Calculated properties

r2SCAN meta-GGA run on HfNb₂Si₂ (hafnium niobium silicide), (100) slab, around 10 Å in thickness, indices relative to the ordered structure's axes, outermost Nb exchanged for Zr finished: work function Φ = 3.7 eV
HSE06 hybrid DFT run on CrP2 (space group C2/m), (100) surface, 14.1 Å film finished: work function Φ = 4.6 eV